[r2SCAN+rVV10] P-3m1 SiTe2(10-10) on Fm-3m Co2MnSi(111): W_sep = 3.95 J m-2, minimum interfacial distance = 2.27 Å, contact potential difference Φ(SiTe2) − Φ(Co2MnSi) = 0.85 eV
[r2SCAN+rVV10] C2/m NbAs2(10-1) on Fm-3m NdSb(100): W_sep = 0.93 J m-2, minimum interfacial distance = 2.88 Å, contact potential difference Φ(NbAs2) − Φ(NdSb) = 1.05 eV
[r2SCAN+rVV10] tantalum hemicarbide (01-11) (P-3m1)/titanium(10-10) (P63/mmc) junction: W_sep = 4.47 J m-2, minimum interfacial distance = 2.15 Å, contact potential difference Φ(Ta2C) − Φ(Ti) = 0.58 eV
[r2SCAN+rVV10] P63/mmc Cr2AlC(0001) on P-3m1 Sc2C(0001): W_sep = 3.20 J m-2, minimum interfacial distance = 2.72 Å, contact potential difference Φ(Cr2AlC) − Φ(Sc2C) = 0.44 eV
[r2SCAN+rVV10] barium(110) coating on FeB-structured zirconium monosilicide (210): W_sep = 1.42 J m-2, Wad (capped at 2γ_metal) = 0.80 J m-2, contact angle = 0 °, equilibrium interface separation deq = 2.47 Å
[r2SCAN+rVV10] antimony(0001) (R-3m)/platinum dioxide (110) (Pnnm) junction (remark: this method failed a lab check: work of separation): W_sep = 1.64 J m-2
[r2SCAN+rVV10] I41/amd Sn(110) on Fddd TiSi2(001): W_sep = 1.65 J m-2, minimum interfacial distance = 2.66 Å, contact potential difference Φ(Sn) − Φ(TiSi2) = 0.87 eV
[r2SCAN+rVV10] niobium(110) coating on molybdenum disilicide-structured tungsten disilicide (001) (remark: this method failed its lab check): W_sep = 4.48 J m-2, Wad (capped at 2γ_metal) = 4.48 J m-2, contact angle = 36 °
[r2SCAN+rVV10] Fd-3m YNi2(111) on P63/mmc AgCoO2(0001) (remark: this method failed a lab check: work of separation): W_sep = 4.60 J m-2
[r2SCAN+rVV10] tungsten diboride (0001) (P63/mmc)/zirconium triselenide (001) (P21/m) junction (remark: this method failed a lab check: work of separation): W_sep = 2.96 J m-2
[r2SCAN+rVV10] molybdenum(110) coating on WSi-terminated W5Si3-structured pentatungsten trisilicide (110) (remark: this method failed its lab check): W_sep = 4.97 J m-2, Wad (capped at 2γ_metal) = 4.97 J m-2, contact angle = 62 °
[r2SCAN+rVV10] tantalum(V) nitride (110) (Cmcm)/tungsten trioxide (001) (P4/nmm) junction: W_sep = 0.69 J m-2, minimum interfacial distance = 2.12 Å, dipole potential step across the interface = -0.59 eV
[r2SCAN+rVV10] Cmcm AgCuS(001) on P-6m2 GaSe(0001): W_sep = 0.35 J m-2, minimum interfacial distance = 2.73 Å, dipole potential step across the interface = 1.22 eV
[r2SCAN+rVV10] SrCu2O2(100) (I41/amd)/hafnium oxide (010) (Pbca) junction: W_sep = 1.65 J m-2, minimum interfacial distance = 1.85 Å
[r2SCAN+rVV10] Cu3Au(111) coating on carbon(111) (diamond type) (remark: this method failed its lab check): W_sep = 1.23 J m-2, Wad (capped at 2γ_metal) = 1.23 J m-2, contact angle = 104 °
[r2SCAN+rVV10] Cr(110) on SrF2(110) (fluorite structure) (remark: this method failed a lab check: a work of adhesion's change between two substrates): W_sep = 0.65 J m-2, Wad (capped at 2γ_metal) = 0.65 J m-2, contact angle = 142 °
[r2SCAN+rVV10] Re(0001) on C-ended WC(0001) (tungsten carbide structure): W_sep = 6.94 J m-2, Wad (capped at 2γ_metal) = 6.41 J m-2, contact angle = 0 °, equilibrium interface separation deq = 1.49 Å
[r2SCAN+rVV10] I-4 ZnAl2Te4(100) on Pnnm In4Se3(010): W_sep = 0.11 J m-2, minimum interfacial distance = 3.16 Å, dipole potential step across the interface = -0.84 eV
[r2SCAN+rVV10] lithium orthotantalate (001) (C2/c)/indium nitride (11-20) (P63mc) junction: W_sep = 1.32 J m-2, minimum interfacial distance = 2.04 Å, dipole potential step across the interface = -0.12 eV
[r2SCAN+rVV10] P6422 TaSi2(10-11) on P-4m2 CdZnTe2(100) [zincblende (110)] (remark: this method failed a lab check: work of separation): W_sep = 1.00 J m-2
[r2SCAN+rVV10] Cu3Au(110) (Pm-3m)/chromium antimonide (0001) (P63/mmc) junction: W_sep = 2.85 J m-2, minimum interfacial distance = 2.46 Å, contact potential difference Φ(Cu3Au) − Φ(CrSb) = 0.97 eV
[r2SCAN+rVV10] Sr2ZnN2(001) (I4/mmm)/strontium sulfide (100) (Fm-3m) junction: W_sep = 0.47 J m-2, minimum interfacial distance = 2.63 Å, dipole potential step across the interface = -0.62 eV
[r2SCAN+rVV10] rhenium(0001) (P63/mmc)/lutetium stannate (110) (Fd-3m) junction (remark: this method failed a lab check: work of separation): W_sep = 1.44 J m-2
[r2SCAN+rVV10] CaNb2O4(010) (Pbcm)/silicon diselenide (100) (Ibam) junction: W_sep = 0.48 J m-2, minimum interfacial distance = 2.99 Å, dipole potential step across the interface = -1.39 eV